Simulation summary

interstitial oxygen close to the interface of o-HfO2(100) with amorphous SiO2, 1.2 Å deep in the amorphous SiO2 measured from interface #1, number of bonds: 2 to O for charge +2 e, 1 to Hf and 1 to Si for charge -2 e | r²SCAN (remark: one site in one model; a metastable level in HSE06; the same calculation in HSE06 missed its lab check) | transition level above valence band of orthorhombic HfO2 (0/-1): 1.83 eV